First-principles data

compound, symmetry, functional, energy of formation [eV/atom]
K2SrNpS4 (potassium strontium neptunium sulfide), P2/m, r2SCAN+rVV10, -1.92
intermetallic Sc4Co3, R-3m, r2SCAN meta-GGA, -0.14
intermetallic Mg3Au2Al7, R-3m, r2SCAN meta-GGA, -0.14
InZr3Te6 (indium zirconium telluride), P21/m, r2SCAN+rVV10, -0.88
ScZr4P5, I4/mmm, r2SCAN meta-GGA, -1.56
Na2IrTeO6, R3, r2SCAN meta-GGA, -1.35
La(OH)Se, P21/m, r2SCAN meta-GGA, -2.22
Sr4InP, C2/c, r2SCAN meta-GGA, -0.70
intermetallic HfPdCu, I4mm, r2SCAN meta-GGA, -0.54
intermetallic Fe6Ga2Al, C2/m, r2SCAN meta-GGA, -0.12
Pd8Si2Sb, C2/m, r2SCAN meta-GGA, -0.56
Zr2Rh4Pt2B, I4/mmm, r2SCAN meta-GGA, -0.96
ordered AgIn0.5Al0.5, C2/m, r2SCAN meta-GGA, 0.03
Na2ZrGeO5, P21/c, r2SCAN meta-GGA, -2.54
RbBaTaO4, P21/m, r2SCAN+rVV10, -2.86
Tl4AgNp3S8 (thallium silver neptunium sulfide), R-3m, r2SCAN+rVV10, -1.20